Calculated properties

Ba2CoAl (R3m) was studied in r2SCAN, where its lowest optical phonon at the zone centre (negative if imaginary) equals 36.08 cm⁻¹.
Within SevenNet-0 (machine-learned potential), orthorhombic BaCu2O3 (Cmmm) is found to have a lowest optical phonon at the zone centre (negative if imaginary) of 104.1 cm⁻¹.
monoclinic NiAg3Cu4 (P2/m) was studied in EAM (force field), where its lowest optical phonon at the zone centre (negative if imaginary) equals -28.22 cm⁻¹.
tetragonal CsLiOsO4 (I-4) was studied in BLYP, where its lowest optical phonon at the zone centre (negative if imaginary) equals 62.31 cm⁻¹.
Within SOGGA, rhombohedral HgInAsS (R3m) is found to have a lowest optical phonon at the zone centre (negative if imaginary) of 27.28 cm⁻¹.
Within BEEF-vdW, monoclinic C18H10Cl2N2O4 (P21/c) (external pressure of 4 GPa) is found to have a lowest optical phonon at the zone centre (negative if imaginary) of 43.29 cm⁻¹.
hexagonal U3O8 (P-62m) was studied in PBEsol, where its lowest optical phonon at the zone centre (negative if imaginary) equals 74.21 cm⁻¹.
monoclinic Cs2PbCl4 (C2/m) was studied in PET-OMat-S (machine-learned potential), where its lowest optical phonon at the zone centre (negative if imaginary) equals 32.16 cm⁻¹.
Within EAM (force field), Pt3AgCu4 (P2/m) is found to have a lowest optical phonon at the zone centre (negative if imaginary) of 59.57 cm⁻¹.
InAlAs2 (P3m1) (-3% biaxial strain in the (11-20) plane) was studied in LDA, where its lowest optical phonon at the zone centre (negative if imaginary) equals 44.05 cm⁻¹.
Within PBEsol, tetragonal PdNi12Ag3 (P4/mmm) is found to have a lowest optical phonon at the zone centre (negative if imaginary) of 73.14 cm⁻¹.
Within PBEsol, TiSiO4 (F-43m) is found to have a lowest optical phonon at the zone centre (negative if imaginary) of 28.46 cm⁻¹, a mean electronic relative permittivity of 2.598, a long-wavelength refractive index (mean over directions) of 1.612 and a birefringence (extraordinary less ordinary index) of 0.000.
monoclinic K2AuCuTe2 (C2/m) was studied in PET-OMat-S+D3(BJ) (machine-learned potential), where its lowest optical phonon at the zone centre (negative if imaginary) equals 17.68 cm⁻¹.
Within PBEsol, La2ScAlO6 (C2/m) is found to have a lowest optical phonon at the zone centre (negative if imaginary) of 83.88 cm⁻¹, a mean electronic relative permittivity of 4.993 and a long-wavelength refractive index (mean over directions) of 2.235.
Within r2SCAN, CsTlZn2P2 (P-3m1) is found to have a lowest optical phonon at the zone centre (negative if imaginary) of 33.90 cm⁻¹.
monoclinic C8H18N2O4 (C2/m) (external pressure of 2 GPa) was studied in r2SCAN+D3(BJ), where its lowest optical phonon at the zone centre (negative if imaginary) equals -77.14 cm⁻¹.
tetragonal TiMn2Fe5 (I4/mmm) was studied in PBEsol (remark: doubtful: it relaxed to a cell whose proportions differ from the given one's by over 8%), where its lowest optical phonon at the zone centre (negative if imaginary) equals 137.6 cm⁻¹.
cubic RbKZnTe (F-43m) was studied in PET-MAD-S 1.6 (machine-learned potential), where its lowest optical phonon at the zone centre (negative if imaginary) equals 43.66 cm⁻¹.
triclinic C14H4S12 (P-1) (external pressure of 4 GPa) was studied in rVV10, where its lowest optical phonon at the zone centre (negative if imaginary) equals 65.41 cm⁻¹.
Within PBEsol, cubic VFe3 (Pm-3n) (remark: doubtful) is found to have a lowest optical phonon at the zone centre (negative if imaginary) of 153.1 cm⁻¹.
A sheet of MgCl2 (under an in-plane biaxial strain of +1%) was studied in HSE12s, where its lowest optical phonon at the zone centre (negative if imaginary) equals 155.5 cm⁻¹.
tetragonal Cu8Co (I4/mmm) was studied in PET-OMat-S (machine-learned potential), where its lowest optical phonon at the zone centre (negative if imaginary) equals -56.90 cm⁻¹.
Within PET-OMat-S (machine-learned potential), IrNiAg2Al6 (Amm2) is found to have a lowest optical phonon at the zone centre (negative if imaginary) of -79.20 cm⁻¹.
Within PET-OMAD-S (machine-learned potential), tetragonal SrCu6As2 (P4/mmm) is found to have a lowest optical phonon at the zone centre (negative if imaginary) of 25.24 cm⁻¹.
Within PBEsol, La2WO6 (Pmn21) (-2.25% biaxial strain in the (001) plane, other dimensions held) is found to have a lowest optical phonon at the zone centre (negative if imaginary) of 32.14 cm⁻¹, a mean electronic relative permittivity of 4.802 and a long-wavelength refractive index (mean over directions) of 2.191.
Within PET-OMat-S (machine-learned potential), hexagonal CsGeBi (P63mc) is found to have a lowest optical phonon at the zone centre (negative if imaginary) of 25.41 cm⁻¹.
Within PET-OMat-S (machine-learned potential), orthorhombic WCrOs (Imma) is found to have a lowest optical phonon at the zone centre (negative if imaginary) of 49.48 cm⁻¹.
La4AsSe7 (P-4m2) was studied in r2SCAN, where its lowest optical phonon at the zone centre (negative if imaginary) equals 41.06 cm⁻¹.
triclinic C18H16N2O4 (P-1) (external pressure of 1.5 GPa) was studied in PET-OMat-S+D3(BJ) (machine-learned potential), where its lowest optical phonon at the zone centre (negative if imaginary) equals 52.91 cm⁻¹.
monoclinic BaAuNiF6 (C2) was studied in MACE-MPA-0 (machine-learned potential), where its lowest optical phonon at the zone centre (negative if imaginary) equals 24.84 cm⁻¹.
Within PBEsol, orthorhombic ZrTiSi3 (Cmmm) is found to have a lowest optical phonon at the zone centre (negative if imaginary) of 81.70 cm⁻¹.
cubic FrKGaAgCl6 (F-43m) was studied in PET-MAD-S 1.6 (machine-learned potential), where its lowest optical phonon at the zone centre (negative if imaginary) equals 22.58 cm⁻¹.